## gas-phase reaction MoCl<sub>5</sub>(OH)⁻ → MoCl<sub>5</sub> + OH⁻
ωB97M-V//ωB97X-D3(BJ) results
remark: not checked against measurements; far from the other functionals
dissociation energy D_0: 4.92 eV